| Crystal | Space group | Case | measured | Method | Net moment [μB per atom] |
|---|---|---|---|---|---|
| Ni3Co | P63/mmc | biaxial ε_∥ = +2.4%, (0001) plane | unstrained Co0.25Ni0.75 (alloy, fcc, Fm-3m): saturation moment per atom = 0.876 μB (298 K) | PBEsol+SOC | 0.93 |
| NiAuCo3In | P-6m2 | - | - | HSE06 hybrid DFT | 1.03 |
| Mg5CoS6 | C2/m | - | - | r2SCAN meta-GGA | 0.25 |
| AgCuNiO2 | Pnma | - | - | PBE+U | 0.40 |
| TiVO4 | P212121 | - | - | r2SCAN meta-GGA | 0.17 |
| RbKCo4Te4 | C2/m | in the ferromagnetic phase | - | GGA-PBEsol | 0.33 |
| K2VCl5Br | I4mm | - | - | vdW-DF2 | 0.11 |
| CoAu2CuSn2 | C2/m | - | - | r2SCAN meta-GGA | 0.00 |
| MgMn2Zn3S2Se4 | Cm | - | - | GGA-PBEsol | 0.83 |
| Ti2Cu3 | I4/mmm | biaxial ε_∥ = +1%, (001) plane | - | WC | 0.13 |
| Cu2CoSnS4 | Fmm2 | - | - | GGA-PBEsol | 0.00 |
| CuGeF4 | C2/c | - | - | HSE06 hybrid DFT | 0.17 |